Simulation summary

r2SCAN predicts that HfO2 (T phase, P42/nmc symmetry) (clamped to the polar phase's (101) plane at 0% biaxial strain, in its own lowest orientation) (remark: the same calculation in r2SCAN+rVV10 missed its lab check) has an energy referenced to the polar Pca21 film of 84.2 meV per formula unit.

LDA predicts that calcium-doped Hf0.5Zr0.5O2, monoclinic P21/c polymorph, 3.12% cation-site substitution, 1.56% of O sites vacant as compensation (clamped to the polar phase's (001) plane at +1% biaxial strain, in its own lowest orientation, one quasi-random Zr16Hf15CaO63 cell) (remark: not checked against measurements) has an energy referenced to the polar Pca21 film of -37.9 meV per formula unit.

HSE06 on r2SCAN+rVV10 geometries predicts that gadolinium-doped ZrO2, monoclinic P21/c polymorph, 6.25% cation-site substitution, 1.56% of O sites vacant as compensation (clamped to the polar phase's (111) plane at +1% biaxial strain, in its own lowest orientation, one quasi-random Zr30Gd2O63 cell) (remark: not checked against measurements) has an energy referenced to the polar Pca21 film of 36.4 meV per formula unit.

HSE06 on r2SCAN+rVV10 geometries predicts that P42/nmc tetragonal ZrO2, Mg on 3.12% of cation sites, compensating O vacancies on 1.56% of O sites (clamped to the polar phase's (111) plane at +2% biaxial strain, in its own lowest orientation, one quasi-random Zr31MgO63 cell) (remark: the same calculation in r2SCAN+rVV10 missed its lab check; the tetragonal cell is distorted, and is tetragonal only on average) has an energy referenced to the polar Pca21 film of 5.9 meV per formula unit.

r2SCAN+rVV10 predicts that Ge-doped monoclinic Hf0.5Zr0.5O2 (P21/c) with 6.25% of cation sites substituted (clamped to the polar phase's (111) plane at 0% biaxial strain, in its own lowest orientation, one quasi-random Hf15Zr15Ge2O64 cell) (remark: not checked against measurements; the monoclinic phase is strongly distorted) has an energy referenced to the polar Pca21 film of 18.8 meV per formula unit.

LDA gives antipolar orthorhombic (Pbca) Hf0.5Zr0.5O2 with Sc on 6.25% of the cation sites and compensating vacancies on 1.56% of the O sites (clamped to the polar phase's (001) plane at -2% biaxial strain, in its own lowest orientation, one quasi-random Hf15Zr15Sc2O63 cell) (remark: not checked against measurements) an energy referenced to the polar Pca21 film of -45.1 meV per formula unit.

LDA gives antipolar orthorhombic Pbca HfO2 with an aluminum cation fraction of 6.25% and a compensating oxygen-vacancy concentration of 1.56% of O sites (clamped to the polar phase's (111) plane at 0% biaxial strain, in its own lowest orientation, one quasi-random Hf30Al2O63 cell) (remark: not checked against measurements) an energy referenced to the polar Pca21 film of -3.7 meV per formula unit.

HSE06 on r2SCAN+rVV10 geometries predicts that the polar Pca2₁ phase of Hf0.5Zr0.5O2 with 6.25 cat.% Ga and compensating vacancies on 1.56% of O sites (clamped to the polar phase's (001) plane at -3% biaxial strain, in its own lowest orientation, one quasi-random Hf15Zr15Ga2O63 cell) (remark: not checked against measurements) has an energy referenced to the polar Pca21 film of -62.7 meV per formula unit.